First-principles data

We ran r2SCAN on magnesium tantalum carbide (Mg₄Ta₅C₈) (Immm) and found that its ΔEf is -0.26 eV/atom.
We ran r2SCAN on Pd7B4 (C2/c) and found that its cell volume per atom is 12.4 Å³ per atom.
When 2H-WSeS is calculated with r2SCAN+rVV10, the cell volume per atom is 19.3 Å³ per atom.
We ran r2SCAN on gallium titanium oxide (Ga₂Ti₂O₇) (C2/c) and found that its cell volume per atom is 12.4 Å³ per atom.
We ran r2SCAN on protactinium vanadium oxide (PaVO₅) (Pba2) and found that its magnetic moment is 0.00 μB per atom.
We ran r2SCAN+rVV10 on Tl₄SiCS₆(11̄0) (P1̄) and found that its E_surf is 0.24 J/m².
We ran r2SCAN on manganese cobalt nickel boride (MnCo₆Ni₆B) (R3̄) and found that its crystallographic density Dx is 8.58 g/cm³, its ΔE vs. competing phases is 139 meV/atom, its atomization energy per atom is 4.69 eV/atom and its DOS at EF is 0.92 per eV per atom.
When AcNi2As2 (Pnma) is calculated with r2SCAN, the magnetic moment is 0.00 μB per atom.
We ran r2SCAN on the (202̄3) face of iridium boride (Ir₃B) (P6₃/mmc) and found that its E_surf is 2.32 J/m².
We ran r2SCAN+rVV10 on bismuth magnesium telluride (Bi₂MgTe₄) (C2/m) and found that its ΔEf is -0.44 eV/atom.
We ran r2SCAN+rVV10 on zirconium indium nitride (Zr₃In₂N₂) (P3̄m1) and found that its theoretical energy band gap is 0.00 eV.
When intermetallic CoNiAl₂(210) (Fm3̄m) is calculated with r2SCAN, the vacuum work function is 4.44 eV.
When Y2O2Te (Amm2) is calculated with r2SCAN, the magnetic moment is 0.00 μB per atom.
We ran r2SCAN on intermetallic LuMg₂ (Cmcm) and found that its cell volume per atom is 24.6 Å³ per atom.
When ThRu (Cmcm) is calculated with the RPA on formation and cohesion (on r2SCAN's orbitals), the energy of formation from the elements within the RPA is -0.35 eV/atom. When it is measured, the formation enthalpy is -121.8 kJ/mol (orthorhombic, 298 K).
We ran r2SCAN+U+rVV10 on CuGa₂Ge₄O₁₂ (C2) and found that its ΔEf is -1.79 eV/atom.
We ran r2SCAN+rVV10 on Cs₃AsO₃ (P2₁3) and found that its magnetic moment is 0.00 μB per atom.
When LiCuHf₂N₂Se₂ (P2/m) is calculated with HSE06, the theoretical minimum vertical gap between the valence and conduction bands is 2.27 eV, the theoretical band gap with SOC is 1.38 eV, the crystallographic density Dx is 8.40 g/cm³ and the ΔE vs. competing phases is 87 meV/atom.
We ran HSE06 on KBa₅Po(BO₃)₃ (I4/mcm) and found that its theoretical energy band gap is 1.85 eV.
We ran HSE06 on Tl3W2O8 (R-3m) and found that its theoretical minimum vertical gap between the valence and conduction bands is 1.07 eV.
When Na₄CuSc₂In₃ZrS₁₂(112) (C2/m) is calculated with r2SCAN+rVV10, the E_surf is 0.54 J/m².
When Mg₆Sb₂Te₃ (Imm2) is calculated with the study of doping limits (r2SCAN+rVV10, against HSE06's band edges), the VBM-referenced Fermi energy at the hole-doping limit is 0.44 eV, the E_CBM − E_pin for n-type doping is 0.62 eV and the lower of the n-type and p-type doping limits is 0.44 eV.
We ran r2SCAN+rVV10 on lithium magnesium aluminum telluride (LiMg₂Al₅Te₁₀) (I4̄) and found that its bulk modulus B is 31 GPa.
We ran r2SCAN on Bi11Sc12SbO36 (P1) and found that its bulk modulus B is 94 GPa.
We ran r2SCAN on rubidium zinc gallium sulfide (RbZn₂GaS₄) (C2/c) and found that its crystallographic density Dx is 3.72 g/cm³, its ΔE vs. competing phases is 0 meV/atom and its atomization energy per atom is 3.41 eV/atom.
We ran r2SCAN on Y₃SiC (Cmcm) and found that its crystallographic density Dx is 4.63 g/cm³, its atomization energy per atom is 5.55 eV/atom and its DOS at EF is 0.361 per eV per atom.
We ran r2SCAN on the (123̄0) face of scandium niobium molybdenum nitride (ScNb₃Mo₂N₆) (P6̄) and found that its E_surf is 2.79 J/m².
We ran r2SCAN on MnAl35ON35 (P3m1) and found that its shear modulus is 127 GPa and its Young's modulus E is 316 GPa.
We ran r2SCAN with spin-orbit coupling on barium gold oxide (BaAu₂O₂) (I4₁/amd) and found that its Rashba contribution to the spin texture at the conduction band edge (r2SCAN) is 0.00 % and its valence-band-edge valley splitting calculated with r²SCAN is 0.000 meV.
When intermetallic FeRh (P4/nmm) is calculated with r2SCAN, the maximum local moment m_max is 3.16 μB, the μ_0M_s is 1.79 T, the abs(P(EF)) is 46 % and the ferromagnetic stabilization energy relative to the lowest competing magnetic order is 16 meV per magnetic atom. Experiment gives FeRh (CsCl type, Pm-3m) an ordered moment of 3.3 μB (for Fe, antiferromagnetic state, low temperature, near-equiatomic). Experiment gives FeRh (CsCl-type, Pm-3m) a saturation moment per atom of 1.85 μB (polycrystal, 52.0 at.% Rh; high-temperature ferromagnetic phase, extrapolated to 0 K, magnetization).
When Nd₈O₉Se₃(001) (C2/m) is calculated with r2SCAN, the non-dissociative CH₄ adsorption energy with the r2SCAN functional is -0.15 eV.
When magnesium indium chloride (Mg₃In₂Cl₈) (P6₃mc) is calculated with HSE06, the theoretical minimum vertical gap between the valence and conduction bands is 4.07 eV.